r2SCAN on r2SCAN+rVV10 geometries gives Gd substituting for Hf at a (011)-oriented head-to-tail 90° domain wall in ferroelectric orthorhombic Hf₀.₅Zr₀.₅O₂ (Pca21) (a twin that exchanges b and c, by the operation (a,c,b), cations ordered in planes that alternate along a, charge -1, defect at (0, 0, 0) of the non-polar parent's cell, one defect per 75 Å² of wall) (remark: not checked against measurements; the periodic cell distorts the wall's potential step; the wall slides freely from some places; a deeper place may be missing; uncorrected for its images' field, which can attract the wall) a trapping energy of the defect at the domain wall, positive if attractive of 0.068 eV. binary-encounter-Bethe (BEB) theory on Hartree-Fock orbitals with an ωB97M-V threshold predicts that gaseous Ni(PF3)2 (name: bis(trifluorophosphine)nickel) (remark: not checked against measurements; its ionization threshold is unsure) has a rate coefficient for ionization by electron impact (Maxwell–Boltzmann distribution, k_BT_e = 2 eV) of 2.8e-16 m³/s, a rate coefficient for ionization by electron impact (Maxwell–Boltzmann distribution, k_BT_e = 3 eV) of 1.8e-15 m³/s and a rate coefficient for ionization by electron impact (Maxwell–Boltzmann distribution, k_BT_e = 5 eV) of 1.1e-14 m³/s. RPBE//r2SCAN+rVV10 gives the reaction N(surface) + 3 HCl(g) → 3 Cl(surface) + NH3(g) on formerly bare NbN(100) after exchanging 5.2 N per nm² for Cl at 3 Cl per N (0.78 nm² supercell) (remark: not checked against measurements; a rebuilt layer, which a real surface needn't reach; the slab may be too thin) a ΔEr averaged over coverage from 0 to this value of -1.12 eV and a mean ΔE_rxn from 2.6 nm⁻² up to this coverage of -0.02 eV. DFT-HSE06 predicts that a Ni atom occupying a Hf lattice site in zircon-type HfSiO₄ (charge -2, spin 1, about C2v symmetry, nucleus: O with 1 Si at 1.61 Å, 1 Hf at 2.06 Å and 1 Ni at 2.13 Å, 2.13 Å from the atom with the most spin, mean of 2 alike) has an isotropic ¹⁷O HFCC of -16.3 MHz, an electron–nuclear dipolar coupling constant T for ¹⁷O (A∥ = A_iso + 2T) of -4.36 MHz, a ¹⁷O NQCC of -3.24 MHz, a η of 0.59, a site spin magnetisation (Voronoi-cell integration) of 0.039 electrons and an atomic s spin population ρs (PAW sphere) of 0.004 electrons. optB86b-vdW on r2SCAN geometries gives a Mn atom occupying a C lattice site in MoC (space group P6̄m2) (remark: not checked against measurements) a Mn impurity formation energy, referenced to bulk Mn and diamond of 4.35 eV. ωB97X-D3(BJ) predicts that the gas-phase oxidative-addition pathway from Pt(CH₃)₂(CO) + H₂O to PtH(CH₃)₂(OH)(CO) (remark: a species has a lower, rearranged form) has a partial charge on the product's platinum atom (Hirshfeld scheme) of 0.43 e. DFT-r2SCAN predicts that a Ga atom (with a share of the trapped electrons; neighbours O at 1.84, 1.89 and 1.96 Å; nearest metal Zn at 2.52 Å; 1.59 Å from the defect) at an O vacancy holding one H (charge -1; as H on metal; the missing O was bonded to 1 Ga and 2 Zn; nearest metals Zn at 1.4 Å, Ga at 1.6 Å, Zn at 2.3 Å, Zn at 3.2 Å and Zn at 3.3 Å) in amorphous Ga-Zn mixed oxide with a molar Ga-to-Zn ratio of 1:2 (remark: such values missed their lab check; a learned potential made the glass; metals trap two of the electrons, and in HSE06 such forms are almost never as stable as charge +1) has a C_Q(⁷¹Ga) of -22.1 MHz and a quadrupole asymmetry parameter η of 0.79. HSE06 ΔSCF on r2SCAN geometries gives a Zn atom (neighbours O at 1.88, 1.91 and 2.03 Å; nearest metal Ga at 3.14 Å; 2.59 Å from the defect) at an O vacancy (charge +2; the missing O was bonded to 2 Ga and 1 Zn; nearest metals Ga at 2.1 Å, Ga at 2.5 Å, Zn at 2.6 Å, Ga at 2.9 Å and Ga at 3.3 Å) in amorphous Ga-Zn mixed oxide with a molar Ga-to-Zn ratio of 5:1 (remark: not checked against measurements; a learned potential made the glass; includes a lasting rearrangement of the glass; without the cell's charged background, about 0.2 eV higher per unit of positive charge) a Zn 2p chemical shift in binding energy, referenced to the average of all Zn sites in the defect-free film of 0.83 eV. RPBE//rev-vdW-DF2 gives the reaction O2* → 2 O* on Rh(211) precovered with 1.7 (Cp) per nm² (1.78 nm² cell) (remark: it may split as it lands; the search may have missed a lower arrangement of the layer) an activation barrier relative to the adsorbed reactant of 0.20 eV. r2SCAN+rVV10 predicts that the reaction H* + H* → H2(g) (recombinative desorption) at two bonded surface atoms (In-H and N-H) on otherwise clean InN(112̄0) surface (1.40 nm² supercell) (remark: this method missed its lab check on barriers) has an E_act of 2.10 eV and an activation energy of the reverse reaction starting from the adsorbed products of 0.81 eV. DFT-PBEsol gives the band of the antisymmetric Si-O stretch of O bonded to Ga and Si (mixed with the Ga-O stretch of O bonded to Ga and Si; one mode per cell) at the reacting site after the step O-H* + O-SiH2(NEt2)* → (O)2SiH2* + HNEt2 (earlier: SiH2(NEt2)2 binds at O-H and loses NEt2 as HNEt2) on amorphous InGaZnO₄ with a surface OH density of 6.9 nm⁻² (1.2 nm² surface cell) (remark: one small patch, and a learned potential made the glass; the product may have lower forms) a mean length of the bonds involved in the stretch of 1.641 Å. DFT-r2SCAN gives Ag at the (21-31) twin boundary in hcp Ru (substituting for Ru 2.2 Å from the boundary plane, one solute atom per 0.93 nm²) (remark: this method missed its lab check) a solute segregation energy, referenced to a substitutional site in bulk Ru (negative values favour segregation) of -0.61 eV.